Task: estimate the PET-OMAD-S (machine-learned potential) result for CsCuAs (C2/m, no. 12) (-1.5% (100) biaxial strain).
Answer: cell volume per atom 29.3 A^3/atom

Task: estimate the GGA-PBEsol result for In2GaAl2Sb5 (I-4m2).
Answer: bulk elastic modulus 49 GPa

Q: What does PET-OMat-S (machine-learned potential) give for NaRhS2 (R-3m, no. 166)?
A: The bulk elastic modulus is 66 GPa.

Q: What does HSE give for InAl7N2Sb6 (Pmm2, no. 25)?
A: The theoretical band gap E_g is 0.00 eV.

Q: What does PET-OMat-S (machine-learned potential) give for MgIn2SiN4 (I-42m)?
A: The bulk elastic modulus is 140 GPa.

Task: estimate the GGA-PBEsol result for Pt7Pb (Fm-3m, no. 225) (remark: doubtful: the average over energy may be far from the value at the Fermi level itself, and can even change the other way).
Answer: electronic density of states near the Fermi level (within about 0.2 eV) 1.143 states/eV per atom

Q: What does r²SCAN give for Mg5ZnS4Te2 (P3m1, no. 156)?
A: The theoretical direct band gap is 1.281 eV.

Q: What does r²SCAN give for Mn3Cu (Pmmn) (on the lattice of Ni3Cu) (remark: doubtful)?
A: The magnetic moment is 0.77 Bohr magnetons per atom.

Task: estimate the HSEsol result for Au2InBi (P4/mmm, no. 123) (uniaxial [100] strain of -2.25%) (remark: doubtful: the k-mesh, or the interpolation on it, may be too coarse).
Answer: cell volume per atom 23.8 A^3/atom

Task: estimate the GGA-PBEsol result for Rb2CaMgBi2 (P-4m2, no. 115).
Answer: formation energy -0.61 eV atom⁻¹

Q: What does rev-vdW-DF2 give for WP4 (C2/c, no. 15)?
A: The electronic density of states near the Fermi level (within about 0.2 eV) is 0.108 states/eV per atom.

Task: estimate the rVV10 result for C7H7NO3S (P-1, no. 2) (under an applied pressure of 6 GPa).
Answer: lowest Γ-point phonon frequency excluding acoustic modes (imaginary reported as negative) 73.92 cm-1

Q: What does DFT-LDA give for Li3SbO4 (I4/mmm, no. 139)?
A: The theoretical band gap E_g is 1.96 eV.

Task: estimate the HSE06+D3 result for CO2 (Pnma, no. 62).
Answer: theoretical band gap E_g 8.37 eV

Q: What does revPBE0 give for MgHg2Zn2S5 (C2221, no. 20)?
A: The theoretical direct band gap is 2.471 eV.

Q: What does TASK give for CS2 (Cmce, no. 64)?
A: The theoretical band gap E_g is 4.15 eV.

Q: What does r²SCAN give for HfPd8 (I4/mmm, no. 139)?
A: The elastic tensor component C33 is 227.4 GPa, the elastic tensor component C44 is 90.65 GPa, the Poisson's ratio (Voigt–Reuss–Hill average) is 0.352, the longitudinal acoustic velocity (polycrystalline average) is 4.631 km s⁻¹, the transverse elastic wave velocity in the polycrystal is 2.211 km s⁻¹ and the elastic Debye temperature θ_D is 298.0 K.

Task: estimate the HSE result for Rb2CaMgAs2 (P-4m2, no. 115).
Answer: theoretical direct band gap 1.869 eV, G_H 14.82 GPa, Hill-averaged Young's modulus 37.15 GPa, elastic tensor component C11 54.37 GPa, elastic tensor component C12 12.31 GPa and elastic tensor component C13 14.93 GPa

Task: estimate the GGA-PBEsol result for Fe2Pt (Fd-3m, no. 227) (↑↑↓↓).
Answer: mean distance to the closest neighbouring atom 2.489 Å

Task: estimate the r²SCAN result for Sb2CrO2S3 (I4/mmm, no. 139) (FM ordering).
Answer: electronic density of states near the Fermi level (within about 0.4 eV) 0.383 states/eV per atom, degree of spin polarisation around E_F 22.82 % and largest single-site spin moment (m_max) 3.027 μB

Task: estimate the r²SCAN result for Au2CdGeSe2Te2 (Fmm2, no. 42).
Answer: electronic density of states near the Fermi level (within about 0.2 eV) 0.069 states/eV per atom

Task: estimate the PBEsol+DMFT result for HfTa4MoSi4 (P4/m, no. 83).
Answer: theoretical band gap E_g 0.00 eV

Task: estimate the r²SCAN result for Cu2HgIn2S5 (Cm, no. 8).
Answer: cell volume per atom 22.1 A^3/atom

Q: What does HSE06+BSE give for Te2O2SeS (Pm, no. 6) (-1% (001) biaxial strain)?
A: The median optical transition energy is 4.199 eV.